CeTl2NaI6 (#146)
functional: HSE
magnitude of the largest Ce magnetic moment within atomic spheres: 1.01 μ_B

VO3 (#12)
functional: HSE
magnitude of the largest O magnetic moment within atomic spheres: 0.56 μ_B

Sr4F9 (#139)
functional: HSE
magnitude of the largest F magnetic moment within atomic spheres: 0.73 μ_B

PtS2O8 (#14)
functional: HSE
magnitude of the largest O magnetic moment within atomic spheres: 0.25 μ_B
magnitude of the largest Pt magnetic moment within atomic spheres: 0.19 μ_B

BaGaP2O8 (#147)
functional: HSE
magnitude of the largest O magnetic moment within atomic spheres: 0.20 μ_B

CrSrLiF6 (#149)
functional: HSE
magnitude of the largest Cr magnetic moment within atomic spheres: 2.43 μ_B

FeGeF6 (P-1)
functional: HSE
magnitude of the largest Fe magnetic moment within atomic spheres: 3.50 μ_B

Ca2FeTa2O8 (C2/c)
functional: HSE
magnitude of the largest Fe magnetic moment within atomic spheres: 3.43 μ_B

Sr2CoPtO6 (P21/c)
functional: HSE
magnitude of the largest Co magnetic moment within atomic spheres: 3.02 μ_B
magnitude of the largest Pt magnetic moment within atomic spheres: 0.44 μ_B
magnitude of the largest O magnetic moment within atomic spheres: 0.21 μ_B

C8H20Cu3N2O14P4 (#2)
functional: HSE
magnitude of the largest Cu magnetic moment within atomic spheres: 0.77 μ_B

PaLaPbO2 (#107)
functional: HSE
magnitude of the largest Pa magnetic moment within atomic spheres: 0.74 μ_B

Er2Cu(SO4)2(TeO3)2 (P-1)
functional: HSE
remark: 4f moments left out
magnitude of the largest Cu magnetic moment within atomic spheres: 0.76 μ_B

SnMnCaO4 (#74)
functional: HSE
magnitude of the largest Mn magnetic moment within atomic spheres: 4.27 μ_B

FePCl8 (#57)
functional: HSE
magnitude of the largest Fe magnetic moment within atomic spheres: 3.93 μ_B
magnitude of the largest Cl magnetic moment within atomic spheres: 0.16 μ_B

FrAgF5 (Immm)
functional: HSE
magnitude of the largest Ag magnetic moment within atomic spheres: 0.29 μ_B

PuFeSrO5 (#15)
functional: HSE
magnitude of the largest Fe magnetic moment within atomic spheres: 3.79 μ_B
magnitude of the largest Pu magnetic moment within atomic spheres: 2.84 μ_B
magnitude of the largest O magnetic moment within atomic spheres: 0.17 μ_B